Crystal	Space group	Theory	Average volume per atom [A^3/atom]
Zn₅BeGa₂Al₁₀O₂₄	C2, No. 5	r2SCAN	9
Sc3C2	P2/m	r2SCAN	16
K₁₅Sc₇Ir₈O₃₀	C2/m, No. 12	HSE06	13
HfTi₂CN₂	Immm, No. 71	r2SCAN	10
CuSc₆Hf₂N₉	R-3m, No. 166	r2SCAN	12
NbGaAl₂	I4/mmm, No. 139	r2SCAN	16
Ge₅TeSe₄	C2/m, No. 12	HSEsol	22
SrMgSbI	P3m1, No. 156	r2SCAN	37